Computed values

FeCu4 in R-3m, no. 166 by MACE-MPA-0 (machine-learned potential) => heat of formation 0.07 eV/atom
SrInCrF6 in P-31c, no. 163 by PBE+U => heat of formation -3.16 eV/atom